Relaxed structures from a DFT study of As on Si's site near the interface of SiO2 on Si3N4

They can include metastable forms and reference structures, such as a clean host or a free molecule. Learned potentials proposed many of the starting structures, and made any amorphous part.

A periodic cell (AsH11N81O75Si96, charge -2, net moment 1 μB), relaxed in r2SCAN:
264
Lattice="11.3 0 0 0 11.3 0 0.0291 0.0511 25.4063" pbc="T T T"
O 8.475 8.923 0.035
O 6.353 10.208 0.149
N 1.844 6.538 0.267
Si 6.933 8.691 0.279
Si 3.233 9.787 0.293
O 9.024 5.932 0.352
N 10.751 7.904 0.425
O 10.544 10.639 0.365
Si 9.603 2.202 0.704
O 5.048 6.054 0.821
N 4.251 8.474 0.826
N 1.699 9.314 0.862
Si 1.115 1.926 0.99
O 11.042 2.852 1.002
Si 3.453 3.895 1.074
Si 6.109 4.869 1.058
N 3.791 11.202 1.071
O 2.552 2.563 1.327
N 8.303 3.093 1.282
Si 5.521 10.966 1.274
Si 10.047 6.639 1.389
N 6.254 1.109 1.583
N 5.053 3.573 1.617
N 9.23 0.841 1.887
N 11.238 5.517 1.949
Si 1.565 6.132 1.861
N 6.68 8.048 1.869
Si 10.632 11.139 1.94
Si 7.755 1.618 2.103
N 2.732 4.943 2.223
N 0.711 0.875 2.264
N 7.126 5.318 2.406
Si 5.074 8.495 2.384
Si 5.481 2.247 2.649
Si 1.336 9.203 2.556
Si 8.046 3.923 2.772
N 5.231 10.138 2.811
Si 7.429 6.954 2.944
N 9.189 7.108 2.894
N 11.008 9.761 2.874
Si 3.761 11.072 2.856
N 1.517 7.544 3.02
H 10.302 9.036 2.95
N 7.033 2.616 3.397
Si 11.025 4.609 3.39
H 3.638 6.992 3.466
N 2.411 10.201 3.494
N 4.272 1.341 3.562
N 0.943 3.433 3.687
N 9.522 3.856 3.692
N 4.448 7.549 3.691
Si 0.744 1.713 3.834
Si 2.455 4.258 3.759
H 9.742 1.825 4.074
N 10.506 1.314 4.484
Si 9.705 6.703 4.526
N 11.211 5.982 4.604
N 6.873 7.378 4.586
N 2.487 5.684 4.652
Si 1.388 6.916 4.664
N 1.987 1.155 4.916
N 3.479 3.544 4.944
Si 3.55 1.885 5.078
N 8.488 5.538 5.122
Si 1.927 10.725 5.085
H 7.425 2.475 5.202
Si 5.285 7.226 5.152
Si 9.083 3.995 5.42
N 0.367 10.412 5.669
Si 10.33 0.317 5.803
N 9.318 7.763 5.845
N 8.112 2.689 5.936
Si 3.34 4.999 5.91
Si 7.834 6.833 5.923
N 4.9 5.679 6.005
N 1.895 7.689 6.168
N 3.118 10.139 6.202
H 10.96 4.897 6.318
H 5.611 10.707 6.257
N 8.972 10.669 6.277
N 4.232 1.538 6.639
N 10.253 4.228 6.603
N 5.11 8.287 6.553
Si 3.391 8.523 6.773
Si 9.349 9.069 6.891
Si 4.362 11.123 6.889
N 10.78 0.834 7.346
N 2.298 5.158 7.321
Si 5.832 5.266 7.413
N 7.042 6.551 7.396
Si 0.409 10.63 7.378
Si 7.529 2.47 7.535
N 6.122 3.543 7.61
Si 1.851 6.784 7.7
N 7.747 9.149 7.753
Si 8.052 10.884 7.762
N 6.86 0.845 7.881
Si 6.368 8.136 7.854
N 10.811 9.272 7.941
Si 4.729 2.551 8.047
N 1.681 0.181 8.146
N 0.65 3.122 8.247
Si 10.314 3.747 8.208
N 3.194 7.672 8.291
Si 0.579 1.46 8.469
N 8.978 2.685 8.503
Si 2.006 4.047 8.595
N 4.309 10.797 8.601
N 4.936 5.536 8.829
N 3.335 3.102 8.856
N 0.612 6.946 8.911
Si 5.712 0.353 9.185
N 8.924 11.154 9.22
Si 0.295 8.602 9.296
Si 4.316 7.003 9.423
Si 2.689 10.933 9.404
N 10.253 4.845 9.531
N 5.636 8.135 9.462
Si 9.457 1.459 9.643
N 5.184 1.861 9.643
H 5.281 4.957 9.586
N 1.752 9.518 9.863
N 11.138 1.302 10.032
N 1.732 4.829 10.122
H 9.41 4.783 10.083
Si 0.266 5.732 10.162
N 6.476 10.637 10.29
Si 3.648 2.25 10.375
N 2.626 0.896 10.59
Si 8.056 11.174 10.687
Si 5.853 9.14 10.839
N 10.921 8.702 10.874
N 8.405 1.573 10.987
N 3.866 6.487 11.016
H 8.804 7.076 10.994
Si 2.932 5.001 11.321
Si 0.742 1.078 11.516
Si 1.177 9.275 11.462
N 3.686 3.463 11.679
Si 9.981 7.556 11.734
N 11.164 6.251 11.797
O 7.001 8.728 11.949
N 4.441 9.173 11.902
Si 3.741 7.633 12.297
N 0.934 10.727 12.276
N 8.637 10.761 12.269
N 2.024 8.025 12.401
Si 8.977 1.186 12.541
N 10.6 1.621 12.693
O 2.223 5.411 12.746
Si 1.141 6.614 12.903
O 5.588 4.698 12.966
Si 7.375 9.936 13.017
N 6.022 11.051 13.051
Si 4.462 3.523 13.259
N 9.594 8.157 13.302
Si 4.546 10.235 13.316
H 10.137 8.996 13.488
O 3.223 11.129 13.58
O 7.91 1.66 13.704
O 5.282 2.205 13.651
N 4.637 7.031 13.745
Si 1.639 10.788 13.807
Si 5.987 5.941 13.921
O 7.441 6.725 13.892
Si 6.406 1.128 13.99
Si 0.03 1.917 14.155
O 1.1 3.128 14.249
O 0.794 6.872 14.486
Si 8.394 7.928 14.506
O 3.529 3.764 14.621
O 0.858 0.598 14.657
O 1.442 9.446 14.682
N 7.524 9.417 14.666
N 4.798 9.518 14.9
Si 4.469 7.893 15.233
O 10.219 2.228 15.281
O 6.175 5.158 15.345
Si 2.183 3.303 15.441
Si 1.474 8.026 15.428
O 6.315 0.499 15.504
Si 6.224 10.158 15.649
O 2.991 7.612 15.801
O 9.1 7.728 15.951
O 2.386 1.887 16.277
O 5.563 7.383 16.352
O 1.493 4.366 16.517
Si 6.281 5.964 16.738
Si 10.213 1.99 16.858
O 10.451 5.757 16.888
O 0.781 8.226 16.873
O 8.71 1.544 17.183
O 0.048 0.938 17.308
Si 9.263 6.787 17.255
O 6.078 9.938 17.267
Si 1.658 0.889 17.388
O 7.77 6.124 17.372
Si 0.18 4.648 17.468
O 1.956 10.563 17.481
O 10.565 3.338 17.653
O 5.421 5.106 17.766
Si 1.21 9.23 18.089
O 4.621 2.787 18.493
Si 7.92 1.779 18.558
O 7.221 3.241 18.605
Si 5.781 10.754 18.646
O 6.782 0.688 18.707
O 9.639 7.524 18.667
O 11.098 9.692 18.747
O 4.332 0.15 18.845
O 2.209 1.552 18.769
Si 5.752 3.91 18.789
O 0.584 5.095 18.955
Si 3.758 1.626 19.228
O 2.098 8.363 19.167
Si 9.968 8.858 19.559
O 9.001 1.489 19.711
O 8.551 9.605 19.762
O 6.016 9.811 19.949
O 5.727 4.639 20.218
O 3.805 6.537 20.308
Si 2.484 7.483 20.505
Si 0.716 4.991 20.562
O 3.811 2.059 20.783
O 1.829 3.853 20.837
Si 7.362 9.831 20.861
O 1.264 6.483 20.952
O 10.582 8.77 21.072
Si 4.833 5.599 21.173
Si 8.915 0.999 21.251
O 10.634 4.557 21.347
O 7.618 11.323 21.498
O 10.192 0.077 21.594
Si 3.077 3.22 21.652
O 2.849 8.536 21.684
O 8.863 2.429 22.017
O 4.029 4.48 22.041
O 5.833 6.523 22.016
O 7.308 8.69 22.001
Si 10.83 9.999 22.146
O 1.109 10.332 22.337
Si 10.017 3.501 22.472
O 11.223 2.503 22.843
Si 6.855 7.401 22.913
O 2.57 2.467 22.962
Si 2.187 9.276 22.954
O 8.145 6.465 23.255
O 10.123 9.536 23.519
O 9.339 4.274 23.729
Si 1.207 2.652 23.814
O 1.23 8.253 23.767
O 3.803 6.88 23.934
O 3.217 9.912 24.044
As 2.358 5.555 24.149
Si 8.357 5.357 24.439
N 6.236 7.831 24.44
O 1.088 4.065 24.538
H 9.495 1.75 24.745
O 1.207 1.409 24.882
O 3.537 4.448 24.96
O 6.929 4.797 25.009
Si 4.752 7.272 25.134
Si 10.009 9.328 25.117
Si 1.105 8.038 25.363

A periodic cell (AsH11N81O75Si96, charge -1), relaxed in r2SCAN:
264
Lattice="11.3 0 0 0 11.3 0 0.0291 0.0511 25.4063" pbc="T T T"
O 8.465 8.925 0.036
O 6.341 10.211 0.158
N 1.832 6.536 0.27
Si 6.923 8.694 0.279
Si 3.22 9.786 0.299
O 9.018 5.92 0.352
N 10.738 7.904 0.427
O 10.536 10.637 0.364
Si 9.589 2.2 0.701
O 5.04 6.055 0.822
N 4.239 8.473 0.829
N 1.687 9.311 0.87
Si 1.103 1.927 0.99
O 11.027 2.849 1.009
Si 3.441 3.893 1.078
Si 6.098 4.867 1.052
N 3.775 11.199 1.083
O 2.538 2.564 1.34
N 8.286 3.087 1.282
Si 5.506 10.963 1.281
Si 10.034 6.636 1.385
N 6.236 1.105 1.594
N 5.041 3.572 1.622
N 9.218 0.838 1.888
Si 1.552 6.129 1.862
N 6.667 8.049 1.871
Si 10.619 11.136 1.936
N 11.225 5.517 1.955
Si 7.741 1.613 2.103
N 2.722 4.943 2.231
N 0.699 0.873 2.266
N 7.113 5.316 2.405
Si 5.06 8.493 2.383
Si 1.32 9.2 2.56
Si 5.467 2.246 2.655
Si 8.03 3.92 2.767
N 5.216 10.133 2.822
Si 7.414 6.951 2.94
N 9.174 7.105 2.896
H 10.287 9.033 2.939
N 10.993 9.762 2.88
Si 3.747 11.066 2.865
N 1.501 7.542 3.027
N 7.021 2.614 3.402
Si 11.008 4.606 3.391
H 3.619 6.987 3.456
N 2.396 10.194 3.509
N 4.256 1.338 3.578
N 0.926 3.432 3.695
N 9.505 3.854 3.694
N 4.427 7.542 3.689
Si 0.726 1.712 3.83
Si 2.438 4.255 3.762
H 9.721 1.81 4.039
N 10.483 1.32 4.478
Si 9.685 6.702 4.524
N 11.191 5.979 4.613
N 6.852 7.373 4.589
N 2.464 5.679 4.663
Si 1.366 6.912 4.663
N 1.961 1.151 4.931
N 3.457 3.538 4.958
Si 3.526 1.88 5.085
N 8.47 5.537 5.124
Si 5.262 7.219 5.145
Si 1.902 10.721 5.087
H 7.395 2.484 5.185
Si 9.059 3.992 5.413
N 0.338 10.407 5.672
Si 10.296 0.31 5.777
N 9.294 7.762 5.85
N 8.068 2.699 5.936
Si 3.318 4.993 5.915
Si 7.811 6.827 5.921
N 4.876 5.674 6.012
N 1.873 7.685 6.176
N 3.078 10.14 6.235
H 10.932 4.898 6.303
N 8.933 10.676 6.27
H 5.562 10.679 6.402
N 10.228 4.23 6.602
N 5.081 8.277 6.555
N 4.187 1.538 6.671
Si 3.365 8.516 6.774
Si 9.31 9.073 6.883
Si 4.289 11.132 6.953
N 10.745 0.844 7.32
N 2.281 5.16 7.337
Si 5.8 5.269 7.419
N 7.02 6.545 7.401
Si 0.373 10.634 7.372
Si 7.482 2.483 7.527
N 6.077 3.54 7.64
Si 1.832 6.787 7.707
N 7.713 9.153 7.747
Si 7.997 10.888 7.743
Si 6.342 8.129 7.845
N 6.814 0.863 7.912
N 10.774 9.284 7.951
Si 4.688 2.547 8.073
N 1.645 0.199 8.151
Si 10.273 3.779 8.21
N 0.608 3.146 8.274
N 3.168 7.681 8.307
Si 0.546 1.485 8.41
N 8.939 2.709 8.493
Si 1.976 4.062 8.609
N 4.232 10.841 8.688
N 4.906 5.538 8.839
N 3.283 3.088 8.877
N 0.596 6.948 8.928
Si 5.678 0.368 9.228
N 8.89 11.163 9.191
Si 0.254 8.599 9.295
Si 4.298 7.012 9.428
Si 2.615 10.957 9.432
N 5.623 8.142 9.461
Si 9.415 1.464 9.585
N 10.234 4.85 9.556
H 5.283 4.982 9.599
N 5.114 1.857 9.704
N 1.711 9.538 9.873
N 11.099 1.268 9.976
N 1.719 4.828 10.149
H 9.363 4.861 10.066
Si 0.254 5.734 10.184
N 6.477 10.645 10.299
Si 3.582 2.292 10.411
N 2.431 0.985 10.672
Si 8.063 11.176 10.678
Si 5.873 9.134 10.838
N 10.91 8.681 10.889
N 8.448 1.578 10.986
N 3.868 6.49 11.029
H 8.797 7.049 11.037
Si 2.931 5.017 11.342
Si 0.662 0.86 11.375
Si 1.181 9.208 11.466
N 3.675 3.472 11.712
N 11.168 6.243 11.827
Si 9.977 7.537 11.764
O 7.045 8.737 11.933
N 4.47 9.172 11.909
N 8.708 10.752 12.24
Si 3.768 7.633 12.313
N 0.953 10.672 12.281
N 2.039 8.005 12.403
Si 9.087 1.168 12.498
N 10.79 1.592 12.605
O 2.232 5.404 12.774
O 5.613 4.731 12.943
Si 1.151 6.603 12.929
Si 7.439 9.933 13.009
N 6.09 11.06 13.037
Si 4.526 3.533 13.26
N 9.617 8.154 13.326
Si 4.611 10.241 13.312
H 10.19 8.969 13.527
O 3.267 11.13 13.527
O 5.406 2.236 13.602
O 8.043 1.633 13.683
N 4.66 7.045 13.754
Si 1.706 10.744 13.805
Si 6.014 5.956 13.925
O 7.463 6.744 13.902
Si 6.509 1.14 13.964
Si 0.121 1.883 14.143
O 1.199 3.078 14.204
O 0.831 6.871 14.512
Si 8.418 7.936 14.533
O 0.925 0.562 14.635
O 3.602 3.738 14.628
O 1.524 9.417 14.68
N 7.568 9.436 14.662
N 4.843 9.539 14.896
O 10.259 2.174 15.206
Si 4.515 7.91 15.247
O 6.198 5.155 15.337
Si 2.248 3.288 15.439
O 6.387 0.525 15.478
Si 1.526 8.01 15.46
Si 6.271 10.185 15.646
O 3.046 7.611 15.831
O 9.122 7.75 15.975
O 2.421 1.873 16.271
O 5.629 7.392 16.338
O 1.527 4.363 16.471
Si 6.323 5.959 16.735
Si 10.232 1.985 16.806
O 10.509 5.787 16.869
O 0.812 8.236 16.881
O 8.727 1.564 17.142
O 0.074 0.948 17.269
Si 9.302 6.787 17.264
O 6.1 9.962 17.253
Si 1.683 0.891 17.397
Si 0.217 4.653 17.436
O 7.819 6.099 17.355
O 1.973 10.569 17.49
O 10.578 3.355 17.552
O 5.451 5.116 17.761
Si 1.228 9.238 18.108
Si 7.946 1.79 18.533
O 4.635 2.805 18.496
O 7.244 3.25 18.592
Si 5.8 10.772 18.64
O 6.807 0.702 18.677
O 9.67 7.512 18.679
O 11.108 9.693 18.747
O 4.35 0.17 18.831
O 2.225 1.57 18.768
Si 5.775 3.92 18.791
O 0.614 5.048 18.934
Si 3.776 1.641 19.234
O 2.118 8.37 19.174
Si 9.984 8.854 19.569
O 9.034 1.485 19.677
O 8.56 9.589 19.757
O 6.03 9.822 19.934
O 5.748 4.649 20.218
O 3.811 6.533 20.31
Si 0.729 4.979 20.549
Si 2.494 7.478 20.51
O 3.825 2.059 20.79
O 1.844 3.85 20.84
O 1.263 6.479 20.923
Si 7.372 9.834 20.855
O 10.598 8.77 21.078
Si 8.932 1.003 21.224
Si 4.844 5.6 21.177
O 10.642 4.554 21.327
O 7.632 11.333 21.469
O 10.204 0.079 21.58
Si 3.089 3.219 21.661
O 2.846 8.527 21.694
O 8.872 2.434 21.984
O 4.046 4.477 22.044
O 5.834 6.531 22.019
O 7.304 8.703 22.003
Si 10.836 10.004 22.149
O 1.113 10.336 22.343
Si 10.018 3.505 22.457
O 11.222 2.51 22.841
Si 6.852 7.411 22.915
O 2.571 2.47 22.969
Si 2.184 9.274 22.96
O 8.143 6.478 23.261
O 10.116 9.543 23.516
O 9.328 4.277 23.71
Si 1.204 2.653 23.815
O 1.221 8.254 23.771
O 3.792 6.878 23.936
O 3.211 9.91 24.053
As 2.349 5.552 24.151
Si 8.35 5.357 24.431
N 6.225 7.837 24.441
O 1.085 4.061 24.55
H 9.483 1.751 24.741
O 1.199 1.409 24.884
O 3.53 4.448 24.966
O 6.922 4.797 25.005
Si 4.743 7.272 25.133
Si 9.998 9.328 25.113
Si 1.094 8.036 25.365

A periodic cell (AsH11N81O75Si96, net moment 1 μB), relaxed in r2SCAN:
264
Lattice="11.3 0 0 0 11.3 0 0.0291 0.0511 25.4063" pbc="T T T"
O 8.451 8.886 0.004
O 6.328 10.188 0.149
O 9.017 5.913 0.349
N 1.845 6.536 0.305
Si 6.909 8.674 0.268
Si 3.224 9.775 0.299
O 10.53 10.619 0.343
N 10.738 7.886 0.42
Si 9.604 2.222 0.674
O 5.017 6 0.814
N 4.218 8.437 0.829
O 11.064 2.885 0.914
N 1.687 9.305 0.868
Si 1.115 1.93 0.995
Si 6.119 4.843 1.067
N 3.781 11.187 1.082
Si 3.469 3.867 1.171
N 8.304 3.102 1.281
Si 5.514 10.953 1.281
O 2.54 2.559 1.392
Si 10.026 6.629 1.391
N 6.256 1.088 1.599
N 5.066 3.549 1.658
N 9.241 0.858 1.85
Si 1.544 6.132 1.915
N 6.652 8.019 1.853
Si 10.617 11.131 1.915
N 11.225 5.51 1.958
Si 7.762 1.616 2.088
N 0.689 0.876 2.244
N 2.722 4.945 2.258
N 7.118 5.308 2.413
Si 5.055 8.473 2.391
Si 1.318 9.202 2.566
Si 5.495 2.214 2.685
Si 8.043 3.917 2.781
N 5.218 10.114 2.812
Si 7.411 6.947 2.949
N 9.171 7.109 2.891
H 10.282 9.039 2.948
N 10.989 9.762 2.863
Si 3.754 11.055 2.873
N 1.499 7.543 3.038
N 7.05 2.596 3.401
Si 11.004 4.611 3.412
H 3.619 6.965 3.471
N 2.395 10.193 3.506
N 4.274 1.32 3.591
N 0.917 3.426 3.694
N 9.509 3.851 3.708
N 4.423 7.53 3.694
Si 0.722 1.704 3.831
Si 2.425 4.249 3.795
H 9.726 1.844 4.071
N 10.478 1.299 4.459
Si 9.68 6.711 4.528
N 11.187 5.987 4.612
N 6.847 7.381 4.585
N 2.455 5.677 4.679
Si 1.364 6.916 4.69
N 1.964 1.147 4.915
N 3.453 3.535 4.969
Si 3.529 1.874 5.098
N 8.461 5.546 5.11
Si 1.902 10.718 5.094
H 7.404 2.477 5.2
Si 5.261 7.218 5.157
Si 9.052 4.006 5.434
N 0.337 10.406 5.668
Si 10.292 0.308 5.78
N 9.291 7.767 5.848
N 8.073 2.704 5.947
Si 3.318 4.994 5.933
Si 7.807 6.835 5.923
N 4.878 5.671 6.013
N 1.869 7.69 6.187
N 3.083 10.14 6.232
H 10.905 4.944 6.339
N 8.93 10.676 6.27
H 5.563 10.679 6.401
N 10.208 4.266 6.626
N 5.081 8.278 6.558
N 4.186 1.536 6.674
Si 3.367 8.519 6.787
Si 9.31 9.076 6.891
Si 4.293 11.13 6.959
N 10.748 0.848 7.313
N 2.28 5.163 7.345
Si 5.802 5.268 7.426
N 7.019 6.546 7.398
Si 0.372 10.636 7.374
Si 7.482 2.483 7.54
N 6.076 3.54 7.642
Si 1.831 6.789 7.723
N 7.713 9.153 7.748
Si 7.996 10.89 7.75
N 6.811 0.864 7.914
Si 6.343 8.13 7.856
N 10.774 9.284 7.95
N 1.645 0.201 8.148
Si 4.687 2.548 8.082
Si 10.268 3.785 8.228
N 0.603 3.15 8.27
N 3.17 7.683 8.314
Si 0.545 1.488 8.412
N 8.939 2.709 8.499
Si 1.971 4.062 8.618
N 4.231 10.84 8.689
N 4.907 5.54 8.843
N 3.28 3.088 8.879
N 0.59 6.949 8.933
Si 5.677 0.367 9.234
N 8.89 11.165 9.193
Si 0.249 8.602 9.302
Si 4.3 7.013 9.438
Si 2.61 10.96 9.436
N 5.624 8.142 9.466
Si 9.413 1.465 9.594
N 10.23 4.852 9.572
H 5.279 4.98 9.603
N 5.111 1.857 9.707
N 1.706 9.541 9.874
N 11.098 1.27 9.976
H 9.368 4.846 10.098
N 1.718 4.83 10.155
Si 0.251 5.736 10.195
N 6.477 10.644 10.3
Si 3.58 2.294 10.417
N 2.427 0.988 10.672
Si 8.063 11.175 10.682
Si 5.871 9.136 10.846
N 10.906 8.684 10.892
N 8.444 1.578 10.99
N 3.866 6.494 11.034
H 8.794 7.049 11.042
Si 2.93 5.019 11.349
Si 0.658 0.863 11.38
Si 1.177 9.212 11.471
N 3.675 3.475 11.714
N 11.166 6.247 11.834
Si 9.973 7.539 11.77
O 7.043 8.739 11.938
N 4.467 9.178 11.912
N 8.708 10.753 12.243
Si 3.765 7.639 12.32
N 0.95 10.677 12.283
N 2.035 8.009 12.406
Si 9.085 1.17 12.503
N 10.787 1.599 12.606
O 2.23 5.407 12.779
O 5.611 4.738 12.947
Si 1.149 6.607 12.935
Si 7.437 9.937 13.012
N 6.088 11.065 13.039
Si 4.528 3.537 13.263
N 9.614 8.156 13.33
Si 4.608 10.249 13.316
H 10.188 8.97 13.532
O 3.262 11.137 13.529
O 5.409 2.242 13.603
O 8.045 1.634 13.689
N 4.653 7.052 13.761
Si 1.701 10.751 13.809
Si 6.006 5.961 13.933
O 7.457 6.746 13.917
Si 6.509 1.145 13.968
Si 0.119 1.894 14.144
O 1.203 3.083 14.198
O 0.829 6.874 14.516
Si 8.414 7.942 14.536
O 0.916 0.568 14.638
O 3.605 3.743 14.63
O 1.518 9.424 14.683
N 7.565 9.442 14.664
N 4.839 9.547 14.9
O 10.265 2.201 15.213
O 6.178 5.161 15.348
Si 4.51 7.92 15.253
Si 2.249 3.294 15.433
O 6.386 0.531 15.483
Si 1.522 8.016 15.46
Si 6.271 10.191 15.644
O 3.041 7.623 15.842
O 9.121 7.767 15.978
O 2.417 1.878 16.268
O 5.624 7.404 16.346
O 1.528 4.369 16.469
Si 6.319 5.973 16.738
Si 10.234 2.001 16.81
O 10.499 5.786 16.847
O 0.801 8.238 16.881
O 8.727 1.584 17.146
O 0.067 0.953 17.271
Si 9.3 6.79 17.252
O 6.111 9.965 17.254
Si 1.676 0.897 17.388
Si 0.214 4.666 17.422
O 7.818 6.105 17.35
O 1.965 10.574 17.491
O 10.592 3.36 17.576
O 5.462 5.143 17.791
Si 1.208 9.25 18.098
O 4.644 2.803 18.442
Si 7.948 1.794 18.537
O 7.248 3.256 18.618
Si 5.803 10.775 18.632
O 6.81 0.705 18.69
O 9.672 7.506 18.675
O 11.088 9.709 18.736
O 4.352 0.172 18.819
O 2.226 1.574 18.761
Si 5.773 3.917 18.783
O 0.603 5.103 18.918
Si 3.785 1.65 19.193
O 2.078 8.38 19.186
Si 9.976 8.852 19.552
O 9.038 1.478 19.681
O 8.553 9.58 19.764
O 6.019 9.826 19.934
O 5.694 4.603 20.237
O 3.81 6.553 20.265
Si 0.709 4.985 20.524
Si 2.483 7.479 20.495
O 3.851 2.105 20.746
O 1.802 3.826 20.8
Si 7.36 9.833 20.85
O 1.285 6.455 20.963
Si 4.815 5.612 21.146
O 10.603 8.765 21.061
Si 8.926 0.994 21.222
O 10.624 4.556 21.31
O 7.63 11.324 21.478
O 10.202 0.078 21.6
Si 3.08 3.243 21.597
O 2.858 8.505 21.701
O 8.862 2.428 21.984
O 3.952 4.548 22.042
O 5.803 6.528 22.011
O 7.284 8.701 22.004
Si 10.828 9.99 22.136
Si 9.993 3.514 22.435
O 1.107 10.317 22.36
O 2.591 2.489 22.919
O 11.204 2.528 22.854
Si 6.834 7.404 22.894
Si 2.185 9.259 22.952
O 8.119 6.475 23.262
O 10.126 9.502 23.505
Si 1.229 2.691 23.737
O 9.324 4.284 23.701
O 1.26 8.2 23.771
O 3.782 6.765 23.945
O 3.217 9.877 24.052
O 1.093 4.24 24.299
As 2.431 5.548 24.319
Si 8.342 5.355 24.428
N 6.183 7.821 24.423
H 9.479 1.77 24.718
O 1.276 1.516 24.86
O 3.507 4.364 25.022
O 6.917 4.79 25.008
Si 9.986 9.307 25.098
Si 4.748 7.243 25.158
Si 1.086 8.044 25.366
